First-principles data

1. O dangling bond (back-bonded to two Al atoms) with added H near the amorphous Al2O3/monolayer MoS2 interface, 1.7 Å into the amorphous Al2O3 from interface 1: r²SCAN+rVV10 (remark: one site in one model; this method missed its lab check) relaxed O-H bond length, charge 0 0.962 Å, harmonic-approximation O-H stretch wavenumber ν̃ at q = 0 3806 cm-1, anharmonic ν(O-H), q = 0 3632 cm-1, harmonic ω(O-D) at charge state 0 2771 cm-1, anharmonic ν(O-D), q = 0 2678 cm-1
2. HF on α-cristobalite SiO2(101) with 4.9 OCH3/nm², coverage 0.61 per nm², intact: rev-vdW-DF2//r²SCAN+rVV10 (remark: not checked against measurements) adsorption energy (negative if bound) -0.48 eV
3. Nb in Im-3m, jump of one solute In atom into a neighboring Nb vacancy, 2.86 Å jump with fractional vector 0.5, 0.5, 0.5: DFT-PBEsol (remark: not checked against measurements) forward hop barrier 0.75 eV
4. bare (101) surface of anatase TiO2, ordered monolayer of the thiol C8H18S (R-SH → RS* + H*, R = octyl, H* on a surface anion), 2.58 molecules per nm², 1 per cell: rev-vdW-DF2 (remark: this kind of calculation missed its lab check; such changes were mostly too negative; protons moved, so the layer isn't quite the equation's product) ΔΦ (vacuum level shift, no band bending) -1.29 eV
5. m-ZrO2 (P21/c), clamped to the polar phase's (001) plane at 0% biaxial strain, in its own lowest orientation: DFT (LDA) (remark: not checked against measurements) calculated band-gap energy 3.66 eV
6. an adatom of H on free-standing monolayer 1T-SnSe2: hybrid DFT (HSE06) (remark: depends on the cell's size; such values missed their lab check) ε(0/-) − Ev 1.59 eV, Ec − ε(0/-) -0.07 eV, vacuum-referenced (0/-1) charge transition level -4.99 eV
7. zinc-blende GeSi in F-43m, Cu on Ge's site: DD-RSH-CAM nearest-neighbour Cu–Si distance, charge state -1 2.25 Å, displacement of Cu from the lattice site in charge state -1 0.04 Å, nearest-neighbour Cu–Si distance, charge state -2 2.24 Å, displacement of Cu from the lattice site in charge state -2 0.01 Å
8. P at the symmetric (20-21)[1-210] tilt GB in Ru (hcp), substituting for Ru, 1.39 solute atoms per nm²: DFT (r2SCAN) shortest P-Ru contact 2.29 Å, Bader charge qB of the P impurity -0.31 e, change in grain boundary normal expansion with respect to the clean boundary -0.03 Å